CoPdSn4 (space group P4/mmm) / DFT-PBEsol (remark: without LO-TO splitting) / highest-frequency Γ mode without LO–TO splitting 187 1/cm
PbCdSe2 (space group R3m), on the lattice of HgCdSe2 / MACE-MPA-0 (machine-learned potential) (remark: without LO-TO splitting) / highest-frequency Γ mode without LO–TO splitting 205 1/cm
orthorhombic CdS₂Zn (space group Pmn2₁, No. 31) / DFT-r2SCAN (remark: without LO-TO splitting) / highest-frequency Γ mode without LO–TO splitting 322 1/cm
cubic BaPdTe (space group F4̄3m, No. 216) / DFT-PBEsol (remark: without LO-TO splitting) / highest-frequency Γ mode without LO–TO splitting 125 1/cm